Computed values

1. CeCr2Si2N [P4/mmm]: PBE net moment 0.0 μB per atom
2. CsNb3S6 [P-62m]: r²SCAN net moment 0.1 μB per atom
3. Ca4MgO5 [C2/m]: r²SCAN net moment 0.0 μB per atom
4. LiTlCuFeSe3 [Pma2]: r²SCAN net moment 0.0 μB per atom